Simulation summary

When HfZr3N4 [C2/m] (+0.8% uniaxial strain along [010]) is calculated with LDA (VWN), the near-Fermi-level density of states (DOS, window half-width ≈ 0.2 eV) is 0.316 states/eV per atom. When orthorhombic ordered GaP$_{0.25}$As$_{0.75}$ [Amm2] is calculated with GFN1-xTB (tight binding), the Debye characteristic temperature from elastic data is 293.6 K. We ran GGA-PBEsol on rhombohedral Mg$_{2}$Zn$_{3}$S$_{4}$Se [R3m] (+4.5% uniaxial strain along [11-20]) and found that its hole effective mass m$_{h}$* harmonically averaged over directions is 0.611 m0. We ran SevenNet-0+D3(BJ) (machine-learned potential) on GaAlN2 [Pmn21] (+1.6% biaxial strain in the (001) plane) and found that its cell volume per atom is 11.2 A^3/atom. When L12 PdAu$_{3}$ is calculated with GGA-PBE (remark: doubtful), the near-Fermi-level density of states (DOS, window half-width ≈ 0.2 eV) is 0.316 states/eV per atom. We ran GGA-PBE on trigonal NbSiC$_{2}$ [P3m1] and found that its cell volume per atom is 12.3 A^3/atom. When nitratine (NaNO3) [R-3c] (-1.2% biaxial strain in the (0001) plane) is calculated with GGA-PBEsol, the ΔE vs. the undeformed cell is 0.944 meV/atom and the average of the two in-plane principal stresses (tension taken as positive) is -0.787 GPa. We ran GGA-PBE on wurtzite ZnO [P63mc] (+3% biaxial strain in the (11-20) plane) and found that its out-of-plane strain normal to (11-20) is -2.916 %. When VZrCN [R3m] is calculated with GGA-PBEsol, the cell volume per atom is 10.4 A^3/atom. We ran PBE+D3(BJ) on InGaSSe [P3m1] and found that its lattice parameter a is 3.820 Å, its lattice constant c is 32.12 Å, its volumetric mass density is 4.835 g/cm3, its mean nearest-neighbor separation is 2.505 Å, its shortest Se–X distance (X in the first shell) is 2.487 Å and its maximum first-shell Se–neighbour separation r$_{max}$ is 2.618 Å. We ran DFT-LDA on RhCo [Pm-3m] (remark: not the ground state) and found that its formation energy per atom is 0.26 eV/atom. When CaMg2Al2 [Cm] is calculated with PET-OMat-S (machine-learned potential), the bulk modulus B is 38 GPa. When hexagonal WSn$_{2}$ [P6$_{2}$22] (on the lattice of WPb2) is calculated with GGA-PBEsol, the mean nearest-neighbor separation is 2.953 Å and the mean distance between the tin site and the 14 closest atoms is 3.255 Å. We ran DFT-LDA on rhombohedral PbB$_{2}$GeO$_{6}$ [R-3] (-1.5% biaxial strain in the (0001) plane) and found that its computed min. direct gap is 4.381 eV. We ran GGA-PBEsol on La2ScGaO6 [P21/c] (remark: doubtful) and found that its conduction-band effective mass is 1.60 m0. When monoclinic Al$_{6}$C$_{5}$ [C2/m] is calculated with PBEsol+SOC, the near-Fermi-level density of states (DOS, window half-width ≈ 0.4 eV) is 0.356 states/eV per atom. We ran GGA-PBEsol on AgAuCl2 [R-3m] (remark: without LO-TO splitting) and found that its highest phonon wavenumber at q = 0 (without LO–TO splitting) is 192 cm-1. We ran GW (G0W0 from PBE) on GeSi3 [P-4m2] and found that its computed min. direct gap is 1.114 eV. When trigonal LaAgOTe [P3m1] is calculated with r2SCAN+D3(BJ)-ATM, the formation energy per atom is -1.65 eV/atom. When trigonal Al$_{6}$P$_{5}$As [P3m1] is calculated with MACE-MPA-0 (machine-learned potential) (remark: without LO-TO splitting), the highest phonon wavenumber at q = 0 (without LO–TO splitting) is 445 cm-1. We ran EAM (force field) on cubic TaW$_{3}$ [Pm-3n] (remark: without LO-TO splitting) and found that its highest phonon wavenumber at q = 0 (without LO–TO splitting) is 280 cm-1. When tetragonal BaCaTiSnO$_{6}$ [I-4] is calculated with revPBE, the computed min. direct gap is 2.646 eV. When cubic Ge$_{3}$C$_{5}$ [P-43m] is calculated with r²SCAN, the cell volume per atom is 10.2 A^3/atom. We ran SevenNet-0 (machine-learned potential) on orthorhombic CoNiF$_{4}$ [Cmmm] and found that its Voigt–Reuss–Hill shear modulus is 25.97 GPa and its E$_{VRH}$ is 71.24 GPa.